First-principles data

- (100)-oriented Cd3SSeTe surface [Imm2], film 6.6 angstroms in thickness: PBE surface energy 0.27 J m⁻²